Task: estimate the PBEsol result for FeSi-type AlPt (+1.5% shear deformation between [110] and [001]).
Answer: DOS near E$_{F}$ (about ±0.2 eV) 0.202 states/eV per atom, strain energy 0.799 meV atom⁻¹ and shear stress τ 1.178 GPa